Simulation summary

Within DD-PBE0 on HSE06 geometries, the complex formed by an Al atom occupying a Si lattice site and a Ga atom occupying a Si lattice site in quartz (SiO2) (space group P3221, No. 154) (charge -1, spin 1/2, about C1 symmetry, nucleus: Si with 4 O at 1.58 to 1.63 Å, 3.67 Å from the atom with the most spin) (remark: the isotropic part lacks core polarization) is found to have a ²⁹Si Fermi contact term of 0.77 MHz and an A_dip(²⁹Si) (A∥ = A_iso + 2A_dip) of -0.29 MHz.

Within rev-vdW-DF2, the band of the Hf-O stretch of OH bonded to Hf (one mode per cell) at the reacting site before the step O-H* + TiCl4 → O-TiCl3* + HCl on hydroxylated monoclinic HfO2(-111), with 2.3 terminal OH and 2.3 bridging OH per nm² (1.3 nm² cell) (remark: such values missed their lab check in r2SCAN+rVV10; less sure, as it couples to atoms that were held) is found to have a ν̃_harm of 517 cm-1.